Crystal  Symmetry  System  Functional  Calculated E_gap [eV]
tetragonal Na1 Se4 Tl3  P4/mcc  -  r2SCAN  1.10
half-Heusler TiNiGe  -  -  HSE06  0.85
(SOCl2)2(Cl2)  C2/m  -  r2SCAN  3.16
orthorhombic La1 N1 O4 Th2  Imm2  -  HSE06  3.13
Cu2BeS2  Ibam  -  HSE06  1.54
rhombohedral Lu1 S2 Tl1  R3m  -  HSE06  1.78
rhombohedral Bi2 Ca1 Te4  R-3m  -  HSE06  1.41
monoclinic Co1 Pt4 Se12 Sn1  C2/m  spin polarisation off  r2SCAN+rVV10  0.00
orthorhombic In1 Pt2 Th2  Cmmm  -  r2SCAN  0.00
orthorhombic lithium thioantimonate  Pmn21  -  DD-r2SCANH with spin-orbit coupling  4.29
tetragonal Mn4 O3 Se1  P-4m2  -  r2SCAN+rVV10  0.42
orthorhombic Be2 N3 P1  Cmc21  -  HSE06  6.33